AM05 predicts that KNbO3 (Pm-3m) has a bulk modulus of 186 GPa. Experiment gives KNbO3 (orthorhombic, Amm2) a bulk modulus of 143 GPa (300 K, isothermal, Murnaghan fit to 12 GPa, high-pressure X-ray diffraction).